Calculated properties

MoNbSe₄ [P6̄m2, No. 187] by vdW-DF => N(E) within ~0.4 eV of EF 0.415 states/eV per atom